scheelite-type CrSrO4, (001) surface plane, film thickness 9.2 Å / HSE06 / mean nearest-neighbor separation 1.782 Å / height difference between the highest and lowest nuclei in the film 8.012 Å / smallest interatomic separation 1.613 Å
Al4Zn3Sr2Si (space group P-4m2, no. 115), neutral aluminum vacancy (site 1 of 3), 30-atom supercell / HISS / N(E) within ~0.4 eV of EF 0.299 states/eV per atom
GaRhLa (space group P4/nmm, no. 129) / r2SCAN / N(E) within ~0.4 eV of EF 0.676 states/eV per atom
AlGa4Au3Ca2 (space group P-4m2, no. 115), neutral interstitial oxygen, 30-atom supercell / WC / N(E) within ~0.4 eV of EF 0.397 states/eV per atom